HSE06 on r²SCAN geometries predicts that an O atom (bonded to 1 Ga and 2 Zn; 3.18 Å from the defect) at an O vacancy holding one H (charge -1; as H on metal; the missing O was bonded to 1 Ga and 3 Zn; nearest metals Zn at 1.4 Å, Zn at 1.9 Å, Zn at 2.0 Å, Ga at 2.3 Å and Zn at 3.3 Å) in amorphous Ga-Zn oxide (Ga:Zn = 1:5) (remark: such values missed their lab check; a learned potential made the glass; it may ionize in a larger cell; metals trap two of the electrons, and in HSE06 such forms are almost never as stable as charge +1) has an electric quadrupole coupling constant C_Q of the O-17 nucleus of 5.66 MHz.